Computed values

Within RPBE//rev-vdW-DF2, the reaction Ni(CH3CH(CH2)CH3)Cl* + H* → NiCl* + CH3CH(CH3)CH3* on Al/Ni-terminated NiAl(110) is found to have an activation barrier from the separately adsorbed reactants of 0.29 eV. the reaction Ti(CH3)I3* + H* → TiI3* + CH4* on Al-terminated γ-TiAl(110) was studied in r2SCAN+rVV10//rev-vdW-DF2 (remark: the same calculation in rev-vdW-DF2 missed its lab check; the slab's lower magnetic state isn't used), where its activation barrier from the separately adsorbed reactants equals 1.63 eV. the reaction Rh(EtCp)(chd)* + O* → Rh(cyclo[CH2CHCHCHCHCH])(EtCp)* + OH* on Rh(111) (chd: 1,3-cyclohexadiene) was studied in r2SCAN+rVV10//rev-vdW-DF2 (remark: the same calculation in rev-vdW-DF2 missed its lab check; the slab's lower magnetic state isn't used), where its activation barrier from the separately adsorbed reactants equals 1.25 eV. the surface step NH3* + Cl* → NH2* + HCl* on the (111) face of molybdenum was studied in r2SCAN+rVV10//rev-vdW-DF2 (remark: the same calculation in rev-vdW-DF2 missed its lab check; freeing the products takes more than this barrier; a reactant or product has no intact minimum), where its activation barrier from the separately adsorbed reactants equals 1.91 eV. the formation of Ta(NH2)Br2* and HBr* from Ta(NH2)Br3* and H* on the nitrogen-terminated (10-11) facet of ε-TaN was studied in optB88-vdW//rev-vdW-DF2 (remark: the same calculation in rev-vdW-DF2 missed its lab check; the surface itself rearranges; only an estimate, as no saddle converged), where its activation barrier from the separately adsorbed reactants equals 5.98 eV. the reaction ScCp2* + AlH3Cl* → ScHCp2* + AlH2Cl* on Al/Sc-terminated Al3Sc(111) was studied in optB88-vdW//rev-vdW-DF2 (remark: the same calculation in rev-vdW-DF2 missed its lab check; only an estimate, as no saddle converged), where its activation barrier from the separately adsorbed reactants equals 0.14 eV. Within optB88-vdW//rev-vdW-DF2, the reaction Ru(chd)(CO)3* + O* → Ru(CO)3* + cyclo[CH(O)CH2CH2CHCHCH]* on Ru(0001) precovered with 5.0 O per nm² (1.59 nm² cell, chd: 1,3-cyclohexadiene) (remark: the same calculation in rev-vdW-DF2 missed its lab check on clean surfaces' barriers; the layer rearranges into a higher form than its reference, and a lower one may exist; only an estimate, as no saddle converged) is found to have an activation barrier from the separately adsorbed reactants of 2.63 eV. Within r2SCAN+rVV10//rev-vdW-DF2, the reaction Rh(acac)(CO)2* + H* → Rh(CO)2* + Hacac* on Si-terminated MnP-type RhSi(011) (axes b < a < c) (Hacac: acetylacetone (enol), acac: acetylacetonate) (remark: the same calculation in rev-vdW-DF2 missed its lab check; only an estimate, as no saddle converged) is found to have an activation barrier from the separately adsorbed reactants of 0.80 eV. the reaction SiH4* + Cl* → SiH3* + HCl* on Si-terminated C54-TiSi2(111) precovered with 7.3 Cl per nm² (1.36 nm² cell) was studied in optB88-vdW//rev-vdW-DF2 (remark: the same calculation in rev-vdW-DF2 missed its lab check on clean surfaces' barriers; the surface itself rearranges; the layer rearranges into a lower form than its reference; an adsorbed state may be short-lived; the layer has a lower arrangement that the search missed; the layer rearranges into a higher form than its reference, and a lower one may exist; may include a further rebuilding of the surface; a lower path may have been missed), where its activation barrier from the separately adsorbed reactants equals 1.65 eV and its reverse activation barrier from the separately adsorbed products equals 1.07 eV. Within optB88-vdW//rev-vdW-DF2, the surface step HCOOH* + Cl* → HCOO* + HCl* on the (111) face of nickel (remark: the same calculation in rev-vdW-DF2 missed its lab check; only an estimate, as no saddle converged) is found to have an activation barrier from the separately adsorbed reactants of 0.98 eV. Within RPBE//rev-vdW-DF2, the surface step WHCl4* + H* → WCl4* + H2* on the (110) face of tungsten (remark: only an estimate, as no saddle converged) is found to have an activation barrier from the separately adsorbed reactants of 1.47 eV. Within rev-vdW-DF2, the surface step CHCH(O)CHC* + O* → CCHCH(C)O* + OH* on the (111) face of iridium (remark: this method missed its lab check; a much lower path may exist) is found to have an activation barrier from the separately adsorbed reactants of 1.52 eV. Within r2SCAN+rVV10//rev-vdW-DF2, the surface reaction Al(C2H5)3Cl* + Ta(CH3)3Cl* ⟶ Ta(C2H5)(CH3)3Cl* + Al(C2H5)2Cl* on the Al-terminated Al3Ta(110) slab (remark: the same calculation in rev-vdW-DF2 missed its lab check; the barrier may be too low, as DFT didn't follow the whole path; a much lower path may exist; an earlier saddle may be higher) is found to have an activation barrier from the separately adsorbed reactants of 1.95 eV. Co(CH2CHCH2)(CO)3* + H* → Co(CO)3* + CH3CHCH2* on CoSi(100) (Co/Si termination) was studied in optB88-vdW//rev-vdW-DF2 (remark: the same calculation in rev-vdW-DF2 missed its lab check; the saddle is only one stage's, and another may be higher; DFT didn't follow the whole path), where its activation barrier from the separately adsorbed reactants equals 0.76 eV. Within optB88-vdW//rev-vdW-DF2, the reaction Sc(acac)* + H* → Sc* + Hacac* on Sc/Si-terminated ScSi(010) (axes c < a < b) (Hacac: acetylacetone (enol), acac: acetylacetonate) (remark: the same calculation in rev-vdW-DF2 missed its lab check; the program warned about an electronic state; the saddle is only one stage's, and another may be higher; DFT didn't follow the whole path) is found to have an activation barrier from the separately adsorbed reactants of 3.34 eV. Within rev-vdW-DF2, the elementary step Al(CH3CH(CH2)CH3)3Cl* + Rh(CO)2* → Al(CH3CH(CH2)CH3)2Cl* + Rh(CH3CH(CH2)CH3)(CO)2* on the mixed Al/Rh termination of RhAl(110) (remark: this method missed its lab check) is found to have an activation barrier from the separately adsorbed reactants of 0.60 eV. Within optB88-vdW//rev-vdW-DF2, the reaction between surface-bound NH3 and one chlorine adatom that leaves NH2 and HCl adsorbed on the Si-terminated (10-11) face of hexagonal MoSi2 (remark: the same calculation in rev-vdW-DF2 missed its lab check; the barrier may be too low, as DFT didn't follow the whole path) is found to have an activation barrier from the separately adsorbed reactants of 1.40 eV. Within rev-vdW-DF2, the reaction Ni(Cp)* + H* → Ni* + CpH* on Si-terminated NiSi2(111) (remark: this method missed its lab check; the saddle is only one stage's, and another may be higher; DFT didn't follow the whole path) is found to have an activation barrier from the separately adsorbed reactants of 1.34 eV. the reaction Co(EtCp)* + H* → Co* + EtCpH* on Si-terminated CoSi2(111) (EtCpH: 1-ethylcyclopentadiene) was studied in optB88-vdW//rev-vdW-DF2 (remark: the same calculation in rev-vdW-DF2 missed its lab check; the saddle is only one stage's, and another may be higher; DFT didn't follow the whole path; the saddle is mainly another motion than the bond's breaking), where its activation barrier from the separately adsorbed reactants equals 1.75 eV. Within RPBE//rev-vdW-DF2, the reaction Cu(acac)* + O* → Cu(CH3C(O)CHC(CH2)O)* + OH* on Cu(111) (acac: acetylacetonate) is found to have an activation barrier from the separately adsorbed reactants of 1.28 eV. Within rev-vdW-DF2, the surface reaction ZnCl(ads) + H(ads) → Zn(ads) + HCl(ads) on Co(0001) (remark: this method missed its lab check; probably too high; only an estimate, as no saddle converged) is found to have an activation barrier from the separately adsorbed reactants of 1.72 eV. NiCl2* + H* → NiCl* + HCl* on NiSi(111) (Ni/Si termination) was studied in optB88-vdW//rev-vdW-DF2 (remark: the same calculation in rev-vdW-DF2 missed its lab check; the saddle is only one stage's, and another may be higher; a lower minimum lies just before the saddle; DFT didn't follow the whole path), where its activation barrier from the separately adsorbed reactants equals 1.21 eV. Within RPBE//rev-vdW-DF2, the reaction N2H4* + Br* → NH2NH* + HBr* on N/Ti-terminated TiN(100) (remark: freeing the products takes more than this barrier; a lower minimum lies just before the saddle; only an estimate, as no saddle converged; a reactant or product has no intact minimum) is found to have an activation barrier from the separately adsorbed reactants of 1.51 eV. Within r2SCAN+rVV10//rev-vdW-DF2, HfNCl2* + H* → HfNCl* + HCl* on HfN(100) (Hf/N termination) (remark: the same calculation in rev-vdW-DF2 missed its lab check; the program warned about an electronic state; freeing the products takes more than this barrier; a much lower path may exist; only an estimate, as no saddle converged; a reactant or product has no intact minimum) is found to have an activation barrier from the separately adsorbed reactants of 3.28 eV.